PBEsol predicts that the band of the skeletal bend at N bonded to two C and Mo (mixed with the skeletal bend at Mo bonded to three N and O; torsion of CH3 bonded to N; one mode per cell) at the reacting site before the step O-Mo(NMe2)3* → O-MoH(NMe2)2* + MeN=CH2 (earlier: Mo(NMe2)4 binds at O-H and loses NMe2 as HNMe2) on α-cristobalite SiO2(101) slab bearing 4.9 single silanols (≡Si-OH) per square nanometer of surface (slab model with a cell area of 1.6 nm²) (remark: not checked against measurements; less sure, as it couples to atoms that were held; rough, from few k-points) has an infrared intensity per cell, sum of the two in-plane polarizations of 20 km/mol.